Calculated properties

Compound; Symmetry; Functional; 5p orbital population per Sn atom (occupied states); Centroid of the occupied Sn 5p PDOS (EF = 0) [eV]
Rb3CdSn4; Pmmn; DFT (r2SCAN); 3.0; -2.58